Crystal; Space group; Functional; Modulus of rigidity (G) [GPa]; Young modulus [GPa]; Poisson's coefficient ν; Mass density [g cm⁻³]; Bulk modulus [GPa]; A^U
Ag6MnGeS8; F-43m; DFT-r2SCAN; 12.9; 36.2; 0.40; 4.86; 61.3; 0.32
Li2SrSiO4; P3121; DFT-r2SCAN; 61.6; 152; 0.24; 3.56; 95.8; 0.11
CaFe2C2; Fddd; DFT-r2SCAN; 94.8; 247; 0.30; 5.32; 209; 0.39
Li6Sr3Ta2O11; Pmma; DFT-r2SCAN; 58.6; 148; 0.26; 5.47; 102; 0.11